Calculated properties

At the HSE06 ΔSCF on r²SCAN+rVV10 geometries level, a surface Si atom (bonded to F and 2 Si, and to C of the adsorbate; 1.3 Å below the adsorbate-free surface's top heavy atom) beside reacted hexafluoroacetylacetone (enol) (inserted into a surface Si-Si bond) on F-terminated Si(100)-(2×1) (one F per dimer atom) (coverage 0.85 per nm²) (remark: its lab check passed, but had no case like this; other products may be lower) shows a Si 2p3/2 BE (vs. E$_{vac}$ of the adsorbate-free surface, one-point calibration to experiment) of 107.28 eV and a Si 2p3/2 relative binding energy (substrate line set to zero) of 1.56 eV. At the PBEsol ΔSCF on r²SCAN+rVV10 geometries level, a surface Si atom (bonded to 4 N; 0.6 Å below the adsorbate-free surface's top heavy atom; one of 3 alike) beside intact adsorbed SiMe3(NMe2) on β-Si$_3$N$_4$ (10$\bar{1}$0) surface without adsorbates (coverage 0.76 per nm²) (remark: its lab check passed, but had no case like this; a bond of the surface opens) shows a Si 2p3/2 BE (vs. E$_{vac}$ of the adsorbate-free surface, one-point calibration to experiment) of 108.03 eV and a Si 2p3/2 relative binding energy (substrate line set to zero) of 0.76 eV. At the PBEsol ΔSCF on r²SCAN+rVV10 geometries level, a surface Si atom (bonded to 2 Si and Ge, and to O of the adsorbate; 3.4 Å below the adsorbate-free surface's top heavy atom) beside adsorbed atomic O on Si$_{0.5}$Ge$_{0.5}$(100)-(2×1):Cl with one Cl per dimer atom (coverage 0.82 per nm²) (remark: one random arrangement of the alloy; a bond of the surface opens) shows a Si 2p3/2 BE (vs. E$_{vac}$ of the adsorbate-free surface, one-point calibration to experiment) of 106.01 eV and a Si 2p3/2 relative binding energy (substrate line set to zero) of 0.65 eV.